clean (100) surface of germanium with p(2×2) ordering of buckled dimers, C atom (bonded to H, N and 2 C; one of 2 alike) of intact adsorbed SiH3(NiPr2), surface concentration Γ = 0.78 nm⁻² by r2SCAN+rVV10 → length of the C–H bond 1.09 Å, length of the C–N bond 1.48 Å, r(C-C) 1.53 Å, vertical distance above the highest heavy atom of the adsorbate-free surface 3.4 Å
GaN(0001), with OH on three in four of the top Ga atoms and H<sub>2</sub>O on the rest, reaction O-H* + InMe3 → O-InMe2* + CH4 (first ligand exchange), 1.05 nm² surface cell by HSE06-D3(BJ)//r2SCAN+rVV10 (remark: not checked against measurements; the polar slab has an unscreened field) → E<sub>rxn</sub> at the most stable site found (separated products vs. separated reactants) -2.20 eV
zinc-blende SiGe, chromium on the silicon site (Cr<sub>Si</sub>), an ordered alloy, charge -1, spin 3/2, about C3v symmetry, nucleus: Ge with 3 Si at 2.36 to 2.37 Å and 1 Cr at 2.45 Å, 2.45 Å from the atom with the most spin by HSE06 (remark: may be spin-contaminated; the isotropic part lacks core polarization) → ⁷³Ge isotropic HF parameter a 14.3 MHz, b(⁷³Ge) (hyperfine tensor with A∥ = a + 2b) 0.31 MHz
CdS (F-43m, #216), under (111)[1-10] shear, all other stress components relaxed by PBEsol → shear component of the Cauchy stress at an imposed shear strain of 21% 2.03 GPa, shear component of the Cauchy stress at an imposed shear strain of 24.5% 2.19 GPa, shear component of the Cauchy stress at an imposed shear strain of 28% 2.32 GPa, shear component of the Cauchy stress at an imposed shear strain of 31.5% 2.40 GPa, shear component of the Cauchy stress at an imposed shear strain of 35% 2.40 GPa, shear component of the Cauchy stress at an imposed shear strain of 38.5% 2.18 GPa